Calculated properties

formula, symmetry, case, functional, remark, result
ZnO, P63mc, "wurtzite structure, under a constant hydrostatic pressure of 8 GPa, in tension along [0001], other stresses relaxed, stress and strain counted from the hydrostatic state", DFT-r2SCAN, -, lateral strain ε_lat parallel to [2-1-10] at 15% axial extension -4.9 %; lateral strain ε_lat parallel to [2-1-10] at 17.5% axial extension -5.5 %; lateral strain ε_lat parallel to [2-1-10] at 20% axial extension -5.8 %; lateral strain ε_lat parallel to [2-1-10] at 22.5% axial extension -5.7 %; lateral strain ε_lat parallel to [2-1-10] at 23.8% axial extension -5.4 %; lateral strain ε_lat parallel to [2-1-10] at 25% axial extension -3.8 %
HBr-mediated Al–P bond scission in the AlP model cluster AlCl2(H2O)-PH2 in water, -, "3 further explicit waters, etchant at 1 mol/L, its parts already together, a path on which the metal first binds the new group", ωB97M-V/SMD//B3LYP-D4, "this method missed its lab check; the metal has fewer neighbors than in many solids, so may react far more easily than its film; the metal may hold too few waters; ωB97M-V's barriers on metals are below measured ones", gas-phase electronic contribution to the activation free energy at 25 °C 46.7 kJ/mol; implicit solvation term in ΔG‡ (25 °C) -6.4 kJ/mol; zero-point vibrational energy (ZPVE) contribution to the Gibbs energy of activation at 25 °C 2.5 kJ/mol; thermal enthalpy component of the free energy barrier at 25 °C -2.0 kJ/mol; entropic contribution (−TΔS‡) to the Gibbs free energy of activation at 25 °C 4.2 kJ/mol
reaction Ni(acac)2(g) + 16 H2O(g) → Ni(s) + 10 CO2(g) + 23 H2(g), -, acac: acetylacetonate, rev-vdW-DF2, "this method missed its lab check, putting depositions too far uphill", "electronic contribution to the reaction energy 8.68 eV; ΔrG at 200 °C, pi = 1 bar for every gas -3.99 eV; ΔrG at 300 °C, pi = 1 bar for every gas -5.76 eV; ΔrG at 400 °C, pi = 1 bar for every gas -7.58 eV"
MgO, Fm-3m, "Tc on Mg's site, charge 0, spin 1/2, about D4h symmetry, nucleus: Tc with 6 O at 2.15 to 2.21 Å, part of the defect and with the most spin", DD-PBE0 on HSE06 geometries, not checked against measurements, "⁹⁹Tc nuclear quadrupole coupling constant (NQCC), eQV_zz/h 45.9 MHz"
HO2⁻-induced Si–N scission in Si(CH3)3-NHSiH3 (a cluster mimicking SiCN) in aqueous medium via a pathway that preserves the reagent's O–O bond, -, "3 further explicit waters, etchant at 1 mol/L, direct path with no adduct", ωB97M-V/SMD//B3LYP-D4, this method missed its lab check; ωB97M-V's Si-N barriers are far below those from measured etch rates, gas-phase electronic contribution to the activation free energy at 25 °C -17.0 kJ/mol; implicit solvation term in ΔG‡ (25 °C) 41.7 kJ/mol; zero-point vibrational energy (ZPVE) contribution to the Gibbs energy of activation at 25 °C 1.1 kJ/mol; thermal enthalpy component of the free energy barrier at 25 °C -1.4 kJ/mol; entropic contribution (−TΔS‡) to the Gibbs free energy of activation at 25 °C 57.2 kJ/mol
the aqueous cleavage of the Si-H bond of Si(SiH3)3-H (a cluster model of silicon) by water, -, "2 further explicit waters, in pure water, direct path with no adduct", ωB97M-V/C-PCM//B3LYP-D4, this method missed its lab check; the change with temperature is unreliable, log10 of the Eyring rate constant per bond (s⁻¹) in pure water at 80 °C -12.9; log10 of the Eyring rate constant per bond (s⁻¹) in pure water at 160 °C -9.7
the aqueous equilibrium [Hg(C5H7O2)(H2O)3]⁺ ⇌ [Hg(C5H7O2)(OH)] + 2 H2O + H⁺, -, "ligand, in any protonation state: acetylacetonate", ωB97M-V/SMD//B3LYP-D4 with no outer waters and a literature proton hydration energy, this method missed its lab check; the method's mean absolute error on like measurements is 4.1 log units, acid dissociation constant (pKa) at 25 °C -2.5; ΔG°_rxn(25 °C) -14.0 kJ/mol
two-step thermal ALD recipe for Rh on Rh(211) (Rh(EtCp)(chd) → NH3), -, "doses: 10 Pa for 2 s then 100 Pa for 10 s, with 5 s purges, chd: 1,3-cyclohexadiene", a mean-field microkinetic model on r2SCAN+rVV10//rev-vdW-DF2 (worse than guessing on published processes), "this model missed its lab check; every site acts as a step edge in the model; the precursor already loosens a ligand as it lands; the model has no sink for the precursor's carbon, so any that stays limits growth; the slab's lower magnetic state isn't used; self-limited growth", net growth per cycle (GPC) of Rh at 400 °C 1.7 atoms/nm²
wurtzite gallium nitride, #186, "magnesium-fluorine pair (Mg_Ga–F_i), charge -1, spin 1/2, about Cs symmetry, nucleus: Ga with 4 N at 1.95 to 1.96 Å, 1.95 Å from the atom with the most spin, mean of 2 alike", DD-PBE0 on HSE06 geometries, the isotropic part lacks core polarization, isotropic hyperfine parameter a(⁶⁹Ga) -71.3 MHz; axial hyperfine coupling constant b of ⁶⁹Ga (with A∥ = a + 2b) -1.69 MHz
interstitial Si near the interface of Si4O5N2 on Si(001), -, "4.4 Å into the amorphous Si4O5N2 from interface 1, bonded to 1 N + 1 O at charge +2, bonded to 1 H + 1 N + 1 O + 1 Si at charge 0", DFT-HSE06, one site in one model; one charge is only metastable; the defect moves or rebonds away from this site; this method missed its lab check, "Et − Ev (+2/0), Si -1.09 eV; E_CBM(Si) − ε(+2/0) 2.22 eV; defect level (+2/0) above EV of a-Si4O5N2 1.27 eV; CTL (+2/0) depth below the a-Si4O5N2 CBM 4.74 eV; Et − Ev (+1/0), Si -1.73 eV; E_CBM(Si) − ε(+1/0) 2.86 eV"
SiO2/GaN(1-100), -, "N vacancy (charge +3; 0.6 Å into the GaN from the interface; nearest its centre are O at 0.3 Å, Ga at 2.0 Å and Ga at 2.0 Å) in a stack", PBEsol on HSE06 geometries, atoms' shifts narrowly missed their lab check; one small model of the interface; includes a wider rearrangement of the stack; atoms move off their sites, "defect-induced N 1s core-level binding energy shift (initial-state approximation, single atom at 3.3 Å from the defect centre, 2nd highest in value of 3 groups there) 0.98 eV; initial-state N 1s binding-energy shift caused by the defect (mean over 2 atoms 3.3 Å from the defect's centre, the highest in value of 3 sorts there) 1.32 eV; initial-state Ga 2p BE with the defect minus that without it, for one atom 3.7 Å from the defect center 1.06 eV"
aqueous-phase Ge–Ge cleavage reaction of Ge(GeH3)(OH)2-GeH3 (a cluster model for Ge) with F⁻, -, "4 further explicit waters, etchant at 1 mol/L, an alternative to the lowest path found, direct path with no adduct", PBE0-D3(BJ)/SMD//B3LYP-D4, this method missed its lab check; ωB97M-V's barriers for Ge and SiGe are far above those from measured etch rates, Gibbs free energy barrier at 25 °C (largest rise from the reactants or any preceding minimum) 106.8 kJ/mol